Computed values

[r2SCAN+U] LiNiO2 [I41/amd]: density = 4.86 g/cm³, energy above competing phases = 8 meV/atom; vs measured: LiNiO2 (rhombohedral CsCl2I type, R-3m): density 4.81 g/cm³
[r2SCAN meta-GGA] Mo3B4O15 [#6], (100) face (remark: perhaps lowered by a distortion): surface energy = 0.40 J/m²
[PBEsol+DMFT at 600 K with a fixed double counting, paramagnetic] Fe2Cu4K2S5 [#139], double counting: fixed, bands: pbesol, kelvin: 600: paramagnet's gap by DMFT = 0.0 eV, mass enhancement by DMFT = 1.19, electronic heat capacity coefficient γ by DMFT, per formula unit = 11.4 mJ/(mol K²), paramagnet's largest lasting local moment along one axis by DMFT = 0.26 μB, largest instantaneous local moment along one axis by DMFT = 1.84 μB
[r2SCAN+U] Cd3Mn5O8 [I-43m]: shear modulus = 21 GPa, Young's modulus = 59 GPa
[r2SCAN+U] Ti3Mn2N5 [#123]: volume = 9.7 Å³ per atom
[r2SCAN+rVV10] GeTa2O7 [#14]: density = 8.23 g/cm³, energy above competing phases = 91 meV/atom, cohesive energy = 6.74 eV/atom
[r2SCAN+U] double perovskite Ti2MnCaO6 [#105]: volume = 10.8 Å³ per atom
[r2SCAN+U] lammerite (Cu3As2O8) (remark: the magnetic order is undecided): largest atomic moment = 0.73 μB, magnetisation = 0.08 T, lead of parallel spins over the best other order = -12 meV per magnetic atom
[r2SCAN+rVV10] Zn4InP5 [Cmc21]: volume = 18.3 Å³ per atom
[an optimally tuned hybrid with spin-orbit coupling] CuLuSrTe3 [#63]: calculated band gap = 1.32 eV
[RPBE against the same mixture relaxed again] PdTi2Hf2 [#139], compare: mixture: energy in RPBE above the mixture of its competing phases = 52 meV per atom
[r2SCAN meta-GGA] NbO2F [#82]: volume = 14.9 Å³ per atom
[r2SCAN+rVV10] SnMgCu2S4 [#6]: volume = 18.4 Å³ per atom
[r2SCAN+rVV10] TaY2S5 [#58]: volume = 19.9 Å³ per atom
[r2SCAN+rVV10] TiO7N2 [#14]: density = 2.39 g/cm³, energy above competing phases = 37 meV/atom, cohesive energy = 4.60 eV/atom
[r2SCAN+U] CsFe3V2O10 [R3]: bulk modulus = 77 GPa
[r2SCAN+U] Fe4Mo3O15 [P3]: density = 3.32 g/cm³, energy above competing phases = 110 meV/atom
[r2SCAN+rVV10] AgCoAs [#62]: formation energy = 0.06 eV per atom
[r2SCAN+rVV10] YZrAsS5 [P-1]: volume = 24.1 Å³ per atom
[r2SCAN meta-GGA] TiO2 [#122]: bulk modulus = 110 GPa; vs measured: TiO2 (phase not stated): bulk modulus 208 GPa
[HSE06 hybrid DFT] CrXeF6 [#14]: calculated least direct gap = 3.47 eV
[r2SCAN meta-GGA] RuNa3O4 [#13]: largest atomic moment = 1.45 μB, magnetisation = 0.00 T, lead of parallel spins over the best other order = -64.1 meV per magnetic atom
[r2SCAN+rVV10] Rh2ZrS5 [P-1]: density = 5.36 g/cm³, energy above competing phases = 138 meV/atom, cohesive energy = 5.07 eV/atom
[r2SCAN+rVV10] InRhSb2 [#14]: density = 8.01 g/cm³, energy above competing phases = 97 meV/atom, cohesive energy = 3.84 eV/atom, states at Fermi level = 0.35 per eV per atom
[r2SCAN+U] Ni2Gd2O5 [#63]: calculated least direct gap = 1.55 eV
[r2SCAN meta-GGA] Al5CoFe4 [#83], (211) face: surface energy = 2.00 J/m²
[r2SCAN meta-GGA] Mn6SiB2 [#174]: magnetic moment = 0.67 μB per atom
[r2SCAN meta-GGA] Pt3AgO [P-3]: density = 15.68 g/cm³, energy above competing phases = 128 meV/atom, cohesive energy = 4.66 eV/atom, states at Fermi level = 0.91 per eV per atom
[r2SCAN meta-GGA] VAg2LiO4 [#121]: volume = 13.2 Å³ per atom
[r2SCAN meta-GGA] Ni3Mn2Si3 [#11]: magnetic moment = 0.76 μB per atom
[r2SCAN+rVV10] In2FeSiSe6 [#5]: density = 4.94 g/cm³, energy above competing phases = 26 meV/atom, cohesive energy = 3.67 eV/atom
[r2SCAN meta-GGA] tetragonal NaBH4 [#137], (001) face: surface energy = 0.19 J/m²